Q: What does r2SCAN+rVV10 give for hexagonal La₆RuSb₂ (P-62m, hexagonal)?
A: The ΔEf is -0.79 eV atom⁻¹.

Q: What does r²SCAN give for orthorhombic Ca₂Zn₅Si (Cmcm, orthorhombic)?
A: The ΔEf is -0.33 eV atom⁻¹.

Task: estimate the r²SCAN result for orthorhombic CaAl₂Si₂O₇(OH)₂·H₂O (Pna2₁, orthorhombic).
Answer: ΔEf -2.57 eV atom⁻¹
In the lab, CaAl2Si2O7(OH)2(H2O) (lawsonite, Cmcm) shows a formation enthalpy of -4879.1 kJ/mol, or -2.6615 eV/atom (298.15 K).

Q: What does r²SCAN give for monoclinic Na₃Cr₂PuS₆ (C2/m, monoclinic)?
A: The ΔEf is -1.45 eV atom⁻¹.